Simulation summary

compound  symmetry  case  method  formation energy E_f [eV]
Fe7Co  R-3m  neutral missing Fe atom (site 3 of 4), supercell size: 32 atoms, chemical potential limit: Co-rich  r²SCAN  1.78